DFT results

Within HSE06, the As$_{\mathrm{Ga}}$ defect in CuAu-I ordered In$_{0.5}$Ga$_{0.5}$As [P$\bar{4}$m2] (net spin 0 μB at charge +2 and 1 μB at charge +1) is found to have a mass-weighted lattice relaxation ΔQ between the +2 and +1 charge states of 2.12 amu^½ Å and a peak atomic displacement for the +2/+1 charge-state pair of 0.10 Å.
Within r2SCAN, the S$_{\mathrm{As}}$–Va$_{\mathrm{Ga}}$ center in gallium arsenide (charge -2, C3v symmetry, atom: the defect's S, with 3 Ga as neighbours) is found to have an Einstein frequency along the stiffest axis (all other atoms fixed) of 272 cm^-1, a ν̃_E (intermediate-stiffness axis, all other atoms fixed) of 272 cm^-1 and a single-atom vibrational frequency in the softest direction with all other atoms frozen of 187 cm^-1.
Within r2SCAN, an O atom (bonded to 3 Ga at 1.85 to 2.07 Å) in amorphous gallium-zinc oxide (5:1 Ga:Zn) (defect-free, quenched sample 6) (remark: such values missed their lab check; a learned potential made the glass) is found to have a ¹⁷O quadrupolar coupling constant C_Q of 5.12 MHz and a quadrupolar asymmetry parameter η$_{Q}$ of 0.49.
A free-standing 3.03 nm thick (0001) film of TaN [P-6m2] (21 atomic layers, both faces Ta-terminated) was studied in PBEsol + non-self-consistent spin-orbit coupling on rescaled r2SCAN geometries (remark: functionals differ widely on its moments), where its DOS at E$_{F}$ equals 0.151 states/(eV atom).
a polar o-phase (Pca21) Hf$_{0.5}$Zr$_{0.5}$O$_{2}$ (101) film with 8 layers of metal ions and vacuum on both sides (polar axis c, Hf and Zr in alternate planes, with 1 × (O²⁻ added on the positive face and O²⁻ taken off on the negative face) per 37 Å² cell) was studied in r2SCAN+rVV10 (remark: not checked against measurements; includes the effect of the field from its faces' net charge; the bare film is only metastable; it may have no barrier to the lower form; only metastable), where its energy change ΔE on adding charges to the faces of the bare film, per pair (negative if exothermic) equals 0.504 eV.
Within PBEsol, the band of the O-H stretch of hydrogen-bonded OH bonded to two Hf (one mode per cell) at the reacting site before the step O-H* + RuCp2 → O-Ru(C5H5)* + CpH on hydroxylated monoclinic HfO2(-111), with 2.3 terminal OH and 2.3 bridging OH per nm² (1.3 nm² cell) (remark: not checked against measurements) is found to have an integrated IR absorption intensity per cell, polarised along the surface normal of 46 km/mol.
An O atom (bonded to 1 In and 1 Ga at 1.79 to 2.06 Å) in amorphous indium-gallium oxide (1:5 In:Ga) (defect-free, quenched sample 4) was studied in HSE06 on r2SCAN geometries (remark: such values missed their lab check; a learned potential made the glass), where its ¹⁷O quadrupolar coupling constant C_Q equals 5.79 MHz.
Within r2SCAN ΔSCF on r2SCAN+rVV10 geometries, a C atom (bonded to 3 H and Al; C-Al 1.98 Å; one of 2 alike) of intact adsorbed Al2Me6 on α-Al$_{2}$O$_{3}$ (0001) (hydroxylated, bridging OH: 15.3 nm⁻²) (coverage 0.73 per nm²) (remark: not checked against measurements; partly dissociated, with a bond stretched by over 18%) is found to have a core-level C 1s binding-energy shift (relative to C bonded to 3 H and Al in gaseous Al2Me6) of -1.56 eV, an initial-state part of the C 1s shift (relative to C bonded to 3 H and Al in gaseous Al2Me6) of -0.72 eV and a final-state (screening) part of the C 1s shift (relative to C bonded to 3 H and Al in gaseous Al2Me6) of -0.84 eV.
HCOOH(ads) on Ir(111) with an initial acetylacetonate coverage of 1.9 per nm² (1.61 nm² cell, acac: acetylacetonate) was studied in optB88-vdW//rev-vdW-DF2 (remark: the same calculation in rev-vdW-DF2 missed its lab check on clean surfaces; the clean surface's cell may differ in width), where its adsorption energy penalty vs. the clean surface (positive = weaker binding) equals -0.07 eV.
Within PBEsol ΔSCF on r2SCAN+rVV10 geometries, a surface O atom (bonded to H and 2 La; donating an H bond to S; 0.1 Å below the adsorbate-free surface's top heavy atom; one of 2 alike) beside reacted H2S (split into SH (on La) and H (on O)) on hydroxylated (0001) surface of hexagonal La$_{2}$O$_{3}$ with 10.0 OH groups per nm² (coverage 0.83 per nm²) (remark: its lab check passed, but had no case like this; one of several forms of this termination; the surface is metastable, as it has a lower form; the substrate's O line converged slowly; other products may be lower; a little less sure, as it converged slowly) is found to have an O 1s chemical shift referenced to the substrate's own O 1s line of 1.33 eV.
*CH$_{3}$CCHCCH$_{3}$ → *CH$_{3}$CCHCCH$_{2}$ + *H on Ni$_{2}$Al$_{3}$(10$\bar{1}$1) (Al-terminated) was studied in harmonic transition-state theory on optB88-vdW//rev-vdW-DF2 (remark: the same calculation in rev-vdW-DF2 missed its lab check on barriers), where its log10(k$_{1}$/s⁻¹), forward step, T = 200 °C equals 2.8, its log10(k$_{1}$/s⁻¹), forward step, T = 300 °C equals 4.5, its log10(k$_{1}$/s⁻¹), forward step, T = 400 °C equals 5.8 and its base-10 logarithm of the per-site reverse rate constant in s⁻¹ at 300 °C and unit coverages equals 3.9.
Within LAK on r2SCAN geometries, an In atom (bonded to 6 O; 3.41 Å from the defect) at interstitial H (charge -1; as a hydroxyl; nearest metals In at 2.6 Å, In at 2.7 Å, In at 3.2 Å, In at 3.2 Å and In at 3.4 Å) in amorphous indium-zinc oxide (1:1 In:Zn) (remark: such values missed their lab check, which had only other elements; a learned potential made the glass; it may ionize in a larger cell; metals trap two of the electrons, and in HSE06 such forms are almost never as stable as charge +1) is found to have a ¹¹⁵In quadrupole coupling C_Q (eQV_zz/h) of -86 MHz.
Si_Mg-doped MgZnO$_{2}$ (Pmc2_1, 3.12% of Mg sites, 6.6×10^20 cm^-3) (ordered alloy, periodic array of neutral dopants, at the undoped r2SCAN lattice, no spin-orbit coupling) was studied in TASK on r2SCAN geometries (remark: not checked against measurements), where its Fermi energy measured from the bottom of the conduction band for rigid filling of the undoped host bands with as many electrons equals 1.021 eV and its N(E$_{F}$) of the undoped host with rigid bands filled to the same electron concentration equals 2.3e+21 per eV per cm³.
Within r2SCAN + transition-state theory, hydrogen interstitial in low-density a-InGaZnO$_{4}$ with a density of 5.53 g cm⁻³ (168-atom sample no. 7) (remark: a learned potential made the glass; the activation energy is too high, to judge by measurements) is found to have a log10 defect diffusivity (cm²/s), 100 °C, E$_{F}$ at conduction band minimum, trapping at q = -1 of -15.4, a log10 defect diffusivity (cm²/s), 200 °C, E$_{F}$ at conduction band minimum, trapping at q = -1 of -12.4, a log10 defect diffusivity (cm²/s), 300 °C, E$_{F}$ at conduction band minimum, trapping at q = -1 of -10.5 and a log10 defect diffusivity (cm²/s), 400 °C, E$_{F}$ at conduction band minimum, trapping at q = -1 of -9.1.
Within r2SCAN+rVV10, 5-atom magnesium cluster on the (110) surface of molybdenum (unreacted with the surface) (remark: this method missed its lab check) is found to have an energy of the heaped or upright form relative to the flat-lying form of 1.49 eV.
a 3-atom Zn cluster on clean beta-phase Si$_{3}$N$_{4}$(0001) (lowest flat-lying form) was studied in r2SCAN+rVV10 (remark: the surface is metastable, as it has a lower form), where its shortest intracluster Zn–Zn distance equals 2.60 Å, its closest contact with a surface N atom equals 1.92 Å, its Bader charge transfer from the cluster to the support (positive when the cluster loses electrons) equals 1.24 e, its net spin magnetization of the cluster by Hirshfeld partitioning equals 0.0 Bohr magnetons and its cluster–support adhesion energy, E$_{adh}$ (gas-phase cluster fixed in the adsorbed geometry as reference, positive for binding) equals 6.54 eV.
A C atom (bonded to O and Co, and to 3 Ru of the surface; one of 3 alike) of intact adsorbed Co(CO)3(NO) on (2×2)-O_hcp/Ru(0001) at θ_O = 0.25 (coverage 0.99 per nm²) was studied in r2SCAN on r2SCAN+rVV10 geometries, where its Bader charge on C in the ground state equals 0.51 e, its q$_{Bader}$(C) with the core hole (hole charge included) equals -0.20 e and its increase in the adsorbate's Bader electron population with the core hole (an overestimate of the charge transfer) equals 1.09.
Within HSE06, a silicon vacancy close to the interface between a SiO$_{2}$ overlayer and 4H-SiC(1$\bar{1}$00) (1.0 Å into the 4H-SiC from interface 1, at a site bonded to 3 C + 1 O) (remark: one site in one model; the defect moves or rebonds away from this site; includes a wider rearrangement of the stack; this method missed its lab check) is found to have a Fermi level above the 4H-SiC VBM at which charge states +2 and +1 have equal formation energy of 0.89 eV, a +2/+1 charge-transition level with respect to the 4H-SiC CBM, positive below it of 2.24 eV, a (+2/+1) charge transition level above the VBM of amorphous SiO$_{2}$ of 3.04 eV, a (+2/+1) charge transition level below the CBM of amorphous SiO$_{2}$ of 4.43 eV, a Fermi level above the 4H-SiC VBM at which charge states +1 and 0 have equal formation energy of 1.59 eV and a +1/0 charge-transition level with respect to the 4H-SiC CBM, positive below it of 1.55 eV.
Within PBEsol, the band of the skeletal bend at CH bonded to two C and Hf (mixed with the bend of CH bonded to two C and Hf; skeletal bend at Hf bonded to five C and three O; the higher in wavenumber of 2 such; 2 modes per cell) at the reacting site after the step O-Hf(C5H5)(NMe2)(OH)* + H2O → O-Hf(C5H5)(OH)2* + HNMe2 (earlier: HfCp(NMe2)3 binds at O-H and loses NMe2 as HNMe2, then H2O replaces the grafted group's NMe2 with OH, releasing HNMe2) on α-cristobalite SiO$_{2}$(101) with a single-silanol density of 4.9 nm⁻² (1.6 nm² cell) (remark: not checked against measurements; the product may have lower forms) is found to have an integrated IR absorption intensity per cell, polarised along the surface normal of 0.1 km/mol.
Lithium diffusion via vacancies in tantalum diboride [P6/mmm] (on Ta's site, paired with a vacancy of Ta) was studied in r2SCAN, where its Bader charge on Li at the saddle point equals 0.85 e, its μ(Li) at the transition state equals 0 Bohr magnetons, its defect relaxation volume in the saddle-point configuration equals -0.5 Å^3, its shortest Li-B interatomic distance at the saddle point equals 2.16 Å and its shortest Li-Ta interatomic distance at the saddle point equals 2.50 Å.
A Ga atom (bonded to 4 O; 2.56 Å from the defect) at interstitial H (charge -1; as a hydroxyl; nearest metals Ga at 2.3 Å, Ga at 2.6 Å, In at 2.6 Å, Ga at 2.7 Å and In at 2.7 Å) in amorphous In-Ga oxide (In:Ga = 1:1) was studied in HSE06 on r2SCAN geometries (remark: such values missed their lab check; a learned potential made the glass; metals trap two of the electrons, and in HSE06 such forms are almost never as stable as charge +1; includes a lasting rearrangement of the glass), where its ⁷¹Ga QCC (C_Q) equals -15.8 MHz.
Within rev-vdW-DF2, Pb on Sn's site in free-standing monolayer 1T-SnSe2 is found to have a stable charge state at midgap Fermi level of 0.00 e.
Within r2SCAN+rVV10, ZnO in the NaCl (B1) structure with 4.17% aluminum on the metal sites and compensating metal vacancies on 2.08% of them (stress-free, one quasi-random Zn45Al2O48 cell) is found to have an average Bader charge of Zn of 1.34 e, an average Bader charge of Al of 2.58 e and an average Bader charge of O of -1.36 e.
the gas-phase ligand metathesis Mo(N(CH$_{3}$)$_{2}$)4 + SiH$_{2}$I$_{2}$ ⟶ Mo(N(CH$_{3}$)$_{2}$)3I + SiH$_{2}$IN(CH$_{3}$)$_{2}$ was studied in ωB97M-V//ωB97X-D3(BJ) (remark: not checked against measurements; part of the path wasn't followed, so the barrier may be higher; one step's saddle wasn't found in DFT), where its relative enthalpy ΔH of the singlet TS in step 2 of 2 at 298 K (separated reactants as zero) equals 7.5 kJ mol⁻¹.
Within ωB97M-V/SMD//B3LYP-D4, the reaction of H$_{2}$O$_{2}$ with ScCl$_{2}$(H$_{2}$O)–OSc(OH)$_{2}$(H$_{2}$O) (model compound for Sc$_{2}$O$_{3}$) in water that cleaves the Sc–O linkage but not the reagent's O–O bond (3 further explicit waters, etchant at 1 mol/L, a path on which the metal first binds the new group) (remark: this method missed its lab check; includes the metal's uptake of water; the metal may hold too few waters; forms with a further bridge, which can be much lower, were left out) is found to have a ΔE$_{el}$(separated reactants → reactant complex) of -161.8 kJ mol⁻¹, a ΔE$_{elec}$ of TS1 (Sc-O formation) vs. separated reactants of -160.6 kJ mol⁻¹, an electronic energy of intermediate I1 (bond retained, non-aqua ligand newly attached to the metal) measured from the separated-reactant limit of -175.1 kJ mol⁻¹, a ΔE(TS2, H transfer) relative to separated reactants of -171.1 kJ mol⁻¹, a relative electronic energy of intermediate 2 with the bond uncleaved and a new ligand other than water at the metal center (separated reactants = 0) of -191.5 kJ mol⁻¹ and an electronic energy of the third transition state relative to the separated reactants (Sc-O forms, Sc-O breaks and H transfer) of -134.1 kJ/mol.
The reaction SnH3* + H* → SnH2* + H2(g) (elimination from an adsorbed fragment; the group's H leaves with the other site's H) at two bonded surface atoms (Ge-SnH3 and Ge-H) on otherwise hydrogen-covered (110) surface of silicon (1.25 nm² cell) was studied in transition-state theory on rev-vdW-DF2//r2SCAN+rVV10 (remark: not checked against measurements), where its lg(k/s⁻¹) for passage through the transition state at 400 °C equals 3.7, its lg(k/s⁻¹) for passage through the transition state at 600 °C equals 5.8, its lg(k/s⁻¹) for passage through the transition state at 800 °C equals 7.2 and its lg(k/s⁻¹) for passage through the transition state at 1000 °C equals 8.1.
P on Si's site next to a vacancy of Zr in ZrSiO4 [I41/amd] (charge -1) was studied in r2SCAN, where its net atomic charge from Bader analysis for one Si atom 3.3 Å from the center of the defect equals 3.17 e, its net atomic charge from Bader analysis for one O atom 3.6 Å from the center of the defect equals -0.84 e, its net atomic charge from Bader analysis for one O atom 4.0 Å from the center of the defect equals -1.46 e, its net atomic charge from Bader analysis for one Zr atom 4.4 Å from the center of the defect equals 2.74 e, its net atomic charge from Bader analysis for one Si atom 4.4 Å from the center of the defect equals 3.17 e and its net atomic charge from Bader analysis for one Zr atom 4.5 Å from the center of the defect equals 2.75 e.
Within HSE06, a Ge vacancy near the interface of SiO2 on Si0.75Ge0.25(110) strained to Si (2.8 Å into the Si0.75Ge0.25 from interface 1, at a site bonded to 4 Si, Fermi level at the VBM of Si0.75Ge0.25, against Ge) (remark: one site in one model; the defect moves or rebonds away from this site; its rebonding leaves an atom further out short of a bond; not converged with the cell's size; not checked against measurements) is found to have an E$_{form}$(q = -3) of 5.95 eV.
Cl bound to the C vacancy in vanadium aluminum carbide [P6$_{3}$/mmc] (Cl next to 6 V, including the vacancy's formation, Cl taken from HCl with release of H2, removed C referred to the pure element) was studied in RPBE on rescaled r2SCAN geometries (remark: not checked against measurements), where its solution energy E$_{sol}$ excluding zero-point energy equals 4.96 eV and its E$_{sol}$ incl. r2SCAN ZPE equals 4.99 eV.
Within HSE06 on r2SCAN geometries, an O atom (bonded to 1 In and 3 Zn; 3.39 Å from the defect) at interstitial H (charge -1; as H on metal; nearest metals Zn at 1.7 Å, Zn at 1.7 Å, Zn at 2.6 Å, In at 2.6 Å and In at 3.3 Å) in amorphous In-Zn oxide (In:Zn = 1:5) (remark: such values missed their lab check; a learned potential made the glass; usually not the lowest form at this charge) is found to have a ¹⁷O quadrupolar coupling constant C_Q of -2.01 MHz.
hexafluoroacetylacetone (enol) adsorbed on fluorinated anatase TiO2(101), with 5.2 terminal F and 5.2 bridging F per nm² (coverage 0.86 per nm², intact) was studied in HSE06-D3//r2SCAN+rVV10 (remark: not checked against measurements), where its adsorbate binding energy E$_{b}$ (more negative = stronger binding) equals -0.50 eV.
Within r2SCAN+rVV10//rev-vdW-DF2, cyclo[CH(SiH$_{3}$)CHCHCHCH](ads) → Cp(ads) + SiH$_{3}$(ads) on NiSi(010) with Ni/Si termination (b < a < c setting) (remark: not checked against measurements; a pose with a barely broken bond is lower) is found to have a surface reaction energy ΔE, each adsorbate in its own cell of -0.02 eV.